DFT results

1. In2Al2AsP2Sb (No. 6): PBEsol average distance from In to its 4 nearest neighbors 2.621 Å
2. AlInGa2Sb4 (No. 7), 2:2 superlattice: PBEsol average distance from In to its 4 nearest neighbors 2.795 Å, average distance from Al to its 4 nearest neighbors 2.651 Å
3. Ga2AlInP4 (No. 16), 3:3 superlattice: PBE average distance from In to its 4 nearest neighbors 2.539 Å